Computed values

a near-interface Si dangling bond with three O back-bonds at SiO2/Si-strained Si0.75Ge0.25(001) (3.6 Å into the amorphous SiO2 from interface 2, total charge 0, reaction: Si-F + H2O → Si-OH + HF) was studied in RPBE + transition-state theory with a kT/h prefactor (remark: one path at one site in one model; not checked against measurements), where its lg(kf/s⁻¹), ZPE-corrected, at 125 °C equals -1.0 and its lg(kf/s⁻¹), ZPE-corrected, at 400 °C equals 4.9.
Within RPBE + transition-state theory with a kT/h prefactor, an O vacancy near the interface of HfO2/SiO2 on Si(001) (0.7 Å into the amorphous SiO2 from interface 1, the upper (001) face of Si against SiO2, total charge 0, reaction: Si-Si + HF → Si-F + H-Si) (remark: one path at one site in one model; an end point may not be fully relaxed; the reactants have a lower arrangement; not checked against measurements) is found to have a lg(kf/s⁻¹), ZPE-corrected, at 125 °C of 2.9 and a lg(kf/s⁻¹), ZPE-corrected, at 400 °C of 7.2.
Within r2SCAN + transition-state theory with a kT/h prefactor, a Si dangling bond backed by two C and one N near the nitrided SiO2/4H-SiC(11-20) interface (0.6 Å into the 4H-SiC from interface 1, total charge +1, reaction: Si-H + H on an anion → bare Si + H2) (remark: one path at one site in one model; the same calculation in HSE06 missed its lab check) is found to have a lg(kf/s⁻¹), ZPE-corrected, at 125 °C of -10.2, a lg(kf/s⁻¹), ZPE-corrected, at 400 °C of -0.5, a log10 of the ZPE-corrected reverse rate constant in s⁻¹ at 125 °C of 8.5 and a log10 of the ZPE-corrected reverse rate constant in s⁻¹ at 400 °C of 10.5.
A Si dangling bond (backed by three Si, a model of the Pb1 centre) near the interface of SiO2/Si(001) (0.6 Å into the Si from interface 2, total charge 0, reaction: Si-H + H2O → Si-OH + H2) was studied in HISS + transition-state theory with a kT/h prefactor (remark: one path at one site in one model; not checked against measurements), where its lg(kf/s⁻¹), ZPE-corrected, at 125 °C equals -5.5 and its lg(kf/s⁻¹), ZPE-corrected, at 400 °C equals 2.2.
Within r2SCAN + transition-state theory with a kT/h prefactor, an O vacancy near the interface of amorphous SiO2 on amorphous InGaZnO4 (model 2) (0.5 Å into the amorphous InGaZnO4 from interface 1, total charge +2, reaction: H in the O vacancy + H on a nearby anion → the vacancy + H2) (remark: one path at one site in one model; the reactants have a lower arrangement; not checked against measurements) is found to have a lg(kf/s⁻¹), ZPE-corrected, at 125 °C of 2.3 and a lg(kf/s⁻¹), ZPE-corrected, at 400 °C of 6.8.